At the LAK level, NiSi [C2] shows a density of states within about 0.4 eV of the Fermi level of 0.360 states/eV per atom.
According to DFT (r2SCAN), Rb₄KNaSb₂ [P6̄m2] has a theoretical band gap of 0.5 eV.
At the DFT (PBEsol) level, tetragonal CaTiO₃ shows a density of 4.071 g/cm³, a mean distance to the nearest neighbour of 2.037 Å, a lattice constant a of 5.345 Å, a lattice constant c of 7.763 Å and a shortest distance from Ti to another atom of 1.941 Å. When it is measured, a = 5.498, c = 7.783 Å (tetragonal I4/mcm, high-temperature phase, above 1498 K transition). When CaTiO3 (perovskite, Pnma) is measured, the density is 4.01 g/cm³ (specific gravity).
According to r2SCANh, La₃CuSnSe₇ [P6₃] has a theoretical band gap of 2.2 eV.
At the DFT (r2SCAN) level, Mn₂Co₄SiGe [P4/mmm] shows an elastic constant C13 of 173.7 GPa, an elastic constant C33 of 324.7 GPa, an elastic constant C44 of 156.8 GPa, a largest spin moment on one atom of 3.283 μB, a Poisson's ratio (Hill average) of 0.278 and a longitudinal speed of sound in a polycrystal of 6.783 km/s.
According to DFT (PBEsol), SrGaTaS5 [C2/c] has a lowest optical phonon at the zone centre (negative if imaginary) of -122.5 cm⁻¹.
According to PET-OMat-S+D3(BJ) (machine-learned potential), C₄H₈N₁₀O₈ [P1̄] (pressurized to 2 GPa) has a lowest optical phonon at the zone centre (negative if imaginary) of 57.79 cm⁻¹.
At the EAM (force field) level, Fe₄Co₂PdNi [Amm2] (remark: doubtful: it relaxed to a cell whose proportions differ from the given one's by over 8%; without LO-TO splitting) shows a highest zone-center phonon of 311 cm-1.
At the DFT (r2SCAN) level, Li₂HgSiSe₄ [I4̄2m] shows an electron effective mass of 0.19 m_e.
According to SevenNet-0 (machine-learned potential), Ti₃Al [P6₃/mmc] ((101̄0) in-plane biaxial strain of -2.4%) has an energy relative to the unstrained cell of 5.517 meV/atom and a mean in-plane stress, positive in tension of -2.272 GPa.
According to DFT (PBEsol), CsBe₂I₅ [C2] has a bulk modulus of 10 GPa.
According to rVV10, Si₃O₄ [P2₁/c] has a bulk modulus of 78 GPa.